At the r²SCAN+rVV10 on r²SCAN geometries level, interstitial Y in H-free amorphous SiOC at 9% C (mean of per-cell minimum-energy sites) (remark: not checked against measurements; the glass is a bond-switching model; a charge between them is left out, as it didn't stay on the guest) shows a transition level above valence band (+3/+1) of 1.92 eV.
At the r²SCAN ΔSCF on r²SCAN+rVV10 geometries level, a Cl atom (in Cl4Ta; bonded to Ta, and to Hf of the surface) of the adsorbed product of the step O-H* + TaCl5 → O-TaCl4* + HCl on am-HfO₂ with a surface OH concentration of 6.7 per nm² (coverage 0.84 × 10¹⁴ cm⁻²) (remark: its lab check passed, but had no case like this; one small patch, and a learned potential made the glass; the product may have lower forms) shows a core-level Cl 2p3/2 binding energy (from the vacuum level of the adsorbate-free surface, calibrated to one measured line) of 203.35 eV.
At the BEEF-vdW on rev-vdW-DF2 geometries level, an ordered monolayer of the alcohol C18H38O (R-OH → RO* + H*, R = octadecyl, H* on a surface anion) on clean MgO(100) (surface density 4.55 molecules per nm², 2 in each cell) (remark: this kind of calculation missed its lab check; such changes were mostly too negative; protons moved, so the layer isn't quite the equation's product) shows a change in work function on coating (the step in the vacuum level, with no band bending) of 0.08 eV.
At the PBEsol on r²SCAN geometries level, interstitial V in amorphous Ti₄₇N₃₃O₂₀ (seeded in the largest open-volume sites and relaxed, site-averaged) (remark: the same calculation in r2SCAN missed its lab check; a learned potential made the glass; an estimate, as the glass settled further at some sites; single hops understate the barrier to diffusion) shows a solution energy at the easiest hop's saddle (against bulk V) of 1.31 eV.
According to DD-r²SCAN + one-dimensional multiphonon theory with HSE06 coupling, silver substituting for hafnium in ordered Hf₀.₅Zr₀.₅O₂ [Pc] (μ_tot(q = 0) = 1 μB, μ_tot(q = -1) = 0 μB) (remark: the host also self-traps holes; from an extrapolated curve; near or past the s-wave limit, so it only shows fast capture; such values missed their lab check badly, and real capture can be far faster) has a direct multiphonon capture cross-section at 300 K (hole capture at charge -1) of 4e-14 cm².
According to HSE06 ΔSCF on r²SCAN geometries, the magnesium–germanium complex (Mg_Ga–Ge_Ga) in β-Ga₂O₃ (charge 0, on the Ga site with 4 O at 1.84 to 1.87 Å and the Ga site with 6 O at 1.94 to 2.07 Å, atom: Mg with 6 O at 1.98 to 2.12 Å, part of the defect) (remark: such values missed their lab check, which had only other elements; the frozen core may make Mg's shifts 10 to 20% too large) has a core-level Mg 2p binding-energy shift (relative to Mg on Ga's site at charge -1) of 0.45 eV.
At the DFT (r2SCAN) level, an O atom (bonded to 3 In; 3.94 Å from the defect) at interstitial H (charge -1; as H on metal; nearest metals In at 1.9 Å, In at 2.2 Å, Ga at 2.8 Å, Zn at 2.9 Å and In at 2.9 Å) in amorphous multicomponent oxide with In, Ga and Zn cations in a mole ratio of 3:1:1 (remark: not checked against measurements; a learned potential made the glass; usually not the lowest form at this charge; without the cell's charged background, about 0.2 eV higher per unit of positive charge; with the core hole its sign may differ) shows an initial-state O 1s binding-energy shift (relative to its element's mean in the defect-free film) of -0.74 eV and an initial-state O 1s binding-energy shift (relative to the same atom without the defect) of -0.19 eV.
According to TASK, a near-interface Si vacancy at nitrided SiO₂ on the polar faces of 4H-SiC (3.2 Å into the 4H-SiC from interface 1, the Si face, (0001), of 4H-SiC against nitrided SiO2, at a site bonded to 4 C) (remark: one site in one model; shallow levels aren't counted; the defect moves or rebonds away from this site; its rebonding leaves an atom further out short of a bond) has a stable charge with the Fermi level at the VBM of 4H-SiC of 2 e and a stable charge with the Fermi level at the CBM of 4H-SiC of -4 e.
At the DFT (PBEsol) level, the band of the symmetric Sn-F stretch of F bonded to two Sn (6 modes per cell) on fluorinated rutile SnO2(110), with 4.7 terminal F and 4.7 bridging F per nm² (1.3 nm² surface cell) (remark: such values missed their lab check in r2SCAN+rVV10) shows a harmonic wavenumber (intensity-weighted mean) of 450 cm-1.
According to HSE06 on r²SCAN geometries, an O atom (bonded to 2 In and 2 Zn; 2.88 Å from the defect) at an O vacancy holding one H (charge +1; as H on metal; the missing O was bonded to 2 In and 2 Zn; nearest metals In at 1.9 Å, Zn at 2.0 Å, Zn at 2.2 Å, In at 3.0 Å and Ga at 3.0 Å) in amorphous multicomponent oxide with In, Ga and Zn cations in a mole ratio of 1:1:4 (remark: such values missed their lab check; a learned potential made the glass) has a quadrupole coupling C_Q of ¹⁷O of 2.06 MHz.
At the HSEsol level, strontium substituting for lanthanum in rhombohedral perovskite LaAlO₃ (lowest-energy configuration for each charge state) (remark: not checked against measurements) shows a transition level above valence band (+1/0) of 0.06 eV.
At the r²SCAN+rVV10 level, the etch reaction GaF3(s) + 2 CH3CN(g) → GaF3(CH3CN)2(g) of GaF₃ bulk [R-3c] shows an overall reaction energy per atom removed of 1.20 eV.
According to harmonic transition-state theory on r²SCAN+rVV10//rev-vdW-DF2, the reaction Al(hfac)I2* → AlI2* + hfac* on Al/Cu-terminated θ-CuAl2(101) (hfac: hexafluoroacetylacetonate) (remark: the same calculation in rev-vdW-DF2 missed its lab check on barriers; the surface itself rearranges; DFT didn't follow the whole path) has a log10 of the backward rate constant in s⁻¹ (300 °C, per site at unit coverages) of 9.3.
At the hybrid DFT (HSE06) level, the vacancy–magnesium complex (Vac_O–Mg_Al) in theta-Al₂O₃ (lowest-energy configuration for each charge state) (remark: not checked against measurements) shows a change in formation energy at a hydrostatic volume change of -1.5% (charge +1, Fermi level at the valence band top) of 94 meV, a change in formation energy at a hydrostatic volume change of +1.5% (charge +1, Fermi level at the valence band top) of -104 meV, a change in formation energy at -2% biaxial strain in the (001) plane (charge +1, Fermi level at the valence band top) of -21 meV, a change in formation energy at +2% biaxial strain in the (001) plane (charge +1, Fermi level at the valence band top) of -87 meV, a change in formation energy at -1% strain under uniaxial stress along [100] (charge +1, Fermi level at the valence band top) of -8 meV and a change in formation energy at +1% strain under uniaxial stress along [100] (charge +1, Fermi level at the valence band top) of -2 meV.
According to ωB97X-D3(BJ), the pre-reactive complex for gas-phase ligand exchange between In(C₂H₅)₂(CH₃) and Zn(C₂H₅)₂ to form In(C₂H₅)₃ and Zn(C₂H₅)(CH₃) (spin multiplicity 1) has an entropy at 298 K and 1 bar relative to the separated reactants of -190.4 J/(mol K) and a total Hirshfeld charge on the first reactant's atoms of -0.08 e.
According to DFT (r2SCAN), the 10 non-hydroxyl O atoms (those within 4 Å of the defect) at interstitial H (charge +1; as a hydroxyl; nearest metals Ga at 2.6 Å, In at 2.7 Å, In at 2.7 Å, Zn at 3.2 Å and Ga at 3.2 Å) in amorphous multicomponent oxide with In, Ga and Zn cations in a mole ratio of 2:3:1 (remark: not checked against measurements; a learned potential made the glass; includes a lasting rearrangement of the glass; without the cell's charged background, about 0.2 eV higher per unit of positive charge) has a mean initial-state O 1s binding-energy shift (relative to the same atoms without the defect) of 0.08 eV.